We ran rev-vdW-DF2 on the elementary step SiH2F2* → SiH2F* + F* at the Si/Ti-terminated (0001) surface of Ti5Si3 (remark: not checked against measurements; the program warned about an electronic state) and found that its ΔE_rxn (species adsorbed separately) is -1.03 eV.
When the reaction Ru(acac)3* → Ru(acac)2* + acac* on Al/Ru-terminated RuAl(110) (acac: acetylacetonate) is calculated with optB88-vdW//rev-vdW-DF2 (remark: this method puts whole depositions too far uphill), the ΔE_rxn (species adsorbed separately) is -0.85 eV.
We ran r²SCAN+rVV10//rev-vdW-DF2 on Hf(NH)Br4* → HfBr4* + NH* on Hf/N-terminated HfN(100) (remark: this method puts whole depositions too far uphill) and found that its ΔE_rxn (species adsorbed separately) is 0.95 eV.
We ran optB88-vdW//rev-vdW-DF2 on the step in which adsorbed cyclo[C(CH3)CH2CH2CH2CH2] gives up H to the Al-terminated ZrAl3(110) surface of the D0_23 phase, leaving cyclo[C(CH3)CH2CH2CH2CH]* (remark: not checked against measurements) and found that its ΔE_rxn (species adsorbed separately) is 0.03 eV.
We ran RPBE//rev-vdW-DF2 on HCOOH(a) → COOH(a) + H(a) on Ru(0001) precovered with 2.9 trimethylenemethane/nm² (1.02 nm² cell, tmm: trimethylenemethane) (remark: not checked against measurements) and found that its ΔE_rxn (species adsorbed separately) is -0.58 eV.
We ran optB88-vdW//rev-vdW-DF2 on PF2(ads) → PF(ads) + F(ads) on Al-terminated NiAl(100) (remark: not checked against measurements; an adsorbate has partly split) and found that its ΔE_rxn (species adsorbed separately) is -1.00 eV.
When the reaction Si-O + H2S → Si-SH + H-O of one molecule with one Si-O bond in H-free a-SiO_xC_y with 9 at.% C (cell composition Si42C10O64) (mean over 3 typical bonds) is calculated with rev-vdW-DF2 on r²SCAN+rVV10 geometries (remark: the same calculation in r2SCAN+rVV10 missed its lab check on reaction energies; the glass is a bond-switching model), the energy of the product minus that of the free molecule plus the empty glass is 1.65 eV.
When the elementary step *SiHF2 → *SiF2 + *H on tetragonal-phase MoSi2(110) with mixed Mo/Si termination is calculated with RPBE//rev-vdW-DF2 (remark: not checked against measurements), the ΔE_rxn (species adsorbed separately) is 0.03 eV.
We ran r²SCAN+rVV10 on the etch step CCl4(g) → CCl3 (on 1 Si) + Cl (on 1 Si), where the CCl3 is held only through its Cl, with no bond from its C to the surface (CCl4 breaking its C-Cl bond) on unpassivated 4H-SiC(11-20) (1.07 nm² cell) (remark: not checked against measurements; a far lower form of the product probably exists) and found that its ΔE from the separated reactants to the product is -1.19 eV.
When the CH2C* → CHC* + H* step on a θ-CuAl2(101) slab with mixed Al/Cu termination is calculated with rev-vdW-DF2 (remark: not checked against measurements; the surface itself rearranges), the ΔE_rxn (species adsorbed separately) is 0.36 eV.
When the reaction Ni(CH2CHCH2)(Cp)* → Ni(Cp)* + CH2CHCH2* on Al-terminated Ni2Al3(10-11) is calculated with r²SCAN+rVV10//rev-vdW-DF2 (remark: this method puts whole depositions too far uphill), the ΔE_rxn (species adsorbed separately) is -3.61 eV.
We ran optB88-vdW//rev-vdW-DF2 on the reaction HCl* → Cl* + H* on Ru/Si-terminated CsCl-type RuSi(110) precovered with 6.2 P per nm² (0.97 nm² cell) (remark: not checked against measurements; the surface itself rearranges) and found that its ΔE_rxn (species adsorbed separately) is -0.58 eV.
When HCHO* decomposition to HCO* and H* on the (110) face of molybdenum carrying 2.3 acetylacetonate groups per square nanometer (1.75 nm² cell, acac: acetylacetonate) is calculated with optB88-vdW//rev-vdW-DF2 (remark: not checked against measurements; the layer rearranges into a higher form than its reference, and a lower one may exist; the layer has a lower arrangement that the search missed), the ΔE_rxn (species adsorbed separately) is -0.50 eV.
We ran rev-vdW-DF2 on the decomposition of surface-bound HCHO to surface-bound CH2 and oxygen adatom on Ir(100) (remark: not checked against measurements) and found that its ΔE_rxn (species adsorbed separately) is -0.21 eV.
We ran ωB97M-V//r²SCAN+rVV10 on the ligand transfer F* + AlCl2(CH3) → Cl* + AlFCl(CH3), which hands Cl to a top Hf atom (originally bonded to 5 F and 3 O) on fluorinated m-HfO2(-111), F areal density 18.3 × 10¹⁴ cm⁻² (1.31 nm² cell) (remark: not checked against measurements; other bonds change too; the starting site has a lower form; the surface is metastable, as it has a lower form) and found that its energy of the separated products relative to the most strongly bound state found is 2.16 eV.
We ran r²SCAN+rVV10 on the etch step (*C)2(*CH)CH + H2O2(g) → (*C)2CH(OH) + *CH(OH) (H2O2 breaking the C-C dimer bond) on diamond(100)(2×1) with each dimer atom capped by one H (1.01 nm² cell) (remark: not checked against measurements) and found that its ΔE from the separated reactants to the product is -0.19 eV and its ΔE (separated reactants → product, best site) is -0.56 eV.
When SiF* → F* + Si* on Pt(111) is calculated with rev-vdW-DF2 (remark: not checked against measurements), the ΔE_rxn (species adsorbed separately) is 2.46 eV.
We ran RPBE//rev-vdW-DF2 on the reaction WCl6* + Si* → WCl5* + SiCl* on Si-terminated tetragonal WSi2(112) precovered with 14.5 Si per nm² (1.24 nm² cell) (remark: this method puts whole depositions too far uphill; the layer rearranges into a lower form than its reference; an adsorbed state may be short-lived; the surface itself rearranges; the search may have missed a lower arrangement of the layer) and found that its ΔE_rxn (species adsorbed separately) is -0.97 eV.
We ran rev-vdW-DF2//r²SCAN+rVV10 on the reaction H2O → OH* + H* (dissociative adsorption) on bare β-Si3N4(0001) (1.50 nm² cell) (remark: not checked against measurements) and found that its ΔE_rxn relative to the separated reactants, best site found is -3.85 eV.
We ran rev-vdW-DF2//r²SCAN+rVV10 on the etch step *OH + *OH → *O + H2O(g) (H2O forming from OH and a neighbouring OH; once the site has reacted with 2 HBr) on bare IrO2(110) surface (1.20 nm² cell) (remark: not checked against measurements; its electronic state is in doubt; other bonds change too; the initial surface may have a lower form) and found that its ΔE_rxn (separated products, best site found) is 2.34 eV.
We ran rev-vdW-DF2//r²SCAN+rVV10 on the etch step *AlF2 + HF(g) → *AlF2-F + H (on 1 O), where F is shared with Al (HF splitting its H-F bond; once the site has reacted with 2 HF) on adsorbate-free amorphous Al2O3 (at a site with one Al that starts bonded to F at 1.67, F at 1.75, O at 1.87, O at 1.89 and O at 1.94 Å, 1.11 nm² cell) (remark: not checked against measurements; one patch of a glass that a learned potential made; other bonds change too; the product isn't quite the equation's) and found that its reaction energy ΔEr (product relative to isolated reactants) is -0.79 eV.
We ran HSE06-D3(BJ)//r²SCAN+rVV10 on the reaction OH* + NH3 → NH2* + H2O (surface group's replacement) on hydroxylated rutile SnO2(110), with 4.7 terminal OH and 4.7 bridging OH per nm² (1.29 nm² cell) (remark: not checked against measurements; other bonds change too; sensitive to the slab's thickness) and found that its net reaction energy including product desorption, from separated reactants to separated products is -0.10 eV and its desorption energy of the volatile product is 0.19 eV.
When the reaction Si-O + CH3OH → Si-OCH3 + H-O of one molecule with one Si-O bond in amorphous SiO2 with one OH group to six Si (modelled as Si36O75H6) (at one 1.63 Å bond picked for a low transition state, with the attacked Si bonded to 4 O, and the leaving O to 2 Si at an angle of 136° to the bond) is calculated with r²SCAN on r²SCAN+rVV10 geometries (remark: the same calculation in r2SCAN+rVV10 missed its lab check on reaction energies; the glass is a bond-switching model), the energy of the product minus that of the free molecule plus the empty glass is 0.17 eV.
When the reaction Si-H + HBr → Si-Br + H2 of one molecule with one Si-H bond in hydrogenated amorphous silicon carbide (SiC:H) with 42% H (modelled as Si40C44H60) (at one 1.5 Å bond picked for a low transition state, with the attacked Si bonded to 1 H and 3 C, and the leaving H to 1 Si) is calculated with rev-vdW-DF2 on r²SCAN+rVV10 geometries (remark: the same calculation in r2SCAN+rVV10 missed its lab check on reaction energies; the glass is a bond-switching model), the energy of reaction (referenced to the free gas and pristine glass, with the byproduct desorbed to the gas phase, negative when favorable) is -0.57 eV.